First-principles data

Task: estimate the r2SCAN meta-GGA result for a neutral Ce-on-Ga antisite defect (Ce_Ga) (next to 5 Ga) in Ce-Pd-Ga compound CePdGa6 [No. 123] (32-site supercell) (remark: doubtful).
Answer: near-Fermi-level density of states (DOS, window half-width ≈ 0.4 eV) 0.668 states/eV per atom and spin polarization near the Fermi level 56.05 %

Task: estimate the HSE06 hybrid DFT result for the (001) surface of SnZnGe2O6 [C2/c] (10.6 Å film) (remark: doubtful: it includes the strain energy of another functional's geometry).
Answer: surface energy σ 0.47 J/m²

Q: What does HSE06 hybrid DFT give for CdZnSiGeAs4 [No. 82]?
A: The conduction-band effective mass is 0.07 mₑ.

Task: estimate the HSE06 hybrid DFT result for Ba2AuO2I (11-20) [No. 166] (d_slab = 10.8 Å).
Answer: surface energy σ 0.38 J/m²

Task: estimate the WC result for a neutral Ni vacancy in TiNiSi4 [C2/m] (36-atom cell, from the pure elements) (remark: doubtful: it includes the strain energy of another functional's geometry).
Answer: formation energy 2.23 eV

Task: estimate the GW (G0W0 from r2SCAN) result for Ca2PN3 [No. 64].
Answer: computed lowest direct band-gap energy E_dir 4.228 eV

Task: estimate the HSE06 hybrid DFT result for the (101) surface of copper zinc bromide (Cu2ZnBr4) [No. 121] (d_slab = 14.9 Å).
Answer: ionization potential 6.60 eV

Q: What does AM05 give for a Cl substitutional on O (Cl_O) in strontium iridium oxide (Sr4IrO6) [No. 167] (dopant: Cl, 8.33%)?
A: The net μ_spin per cell is 0.999 μ_B and the maximum spin magnetic moment on a single atom is 0.505 μ_B.

Task: estimate the HSE06 hybrid DFT result for hafnium titanium nickel silicide (HfTi2Ni2Si3) [No. 6].
Answer: near-Fermi-level density of states (DOS, window half-width ≈ 0.4 eV) 0.537 states/eV per atom

Q: What does HSE06 hybrid DFT give for Bi substituting for Sb in HgSbP [P3m1] (1 in 9)?
A: The near-Fermi-level density of states (DOS, window half-width ≈ 0.4 eV) is 0.257 states/eV per atom.

Q: What does GAM give for sodium thallium oxide (NaTlO2) [No. 141] (remark: doubtful: it includes the strain energy of another functional's geometry)?
A: The formation energy is -0.86 eV per atom.

Q: What does HSE12s give for a neutral Sr-site vacancy (V_Sr) (site 2 of 2) in Sr-Ir-Ni compound Sr2IrNi [No. 160] (28-site supercell)?
A: The near-Fermi-level density of states (DOS, window half-width ≈ 0.4 eV) is 0.444 states/eV per atom, the spin polarization near the Fermi level is -16.88 %, the net μ_spin per cell is 10.26 μ_B and the maximum spin magnetic moment on a single atom is 1.404 μ_B.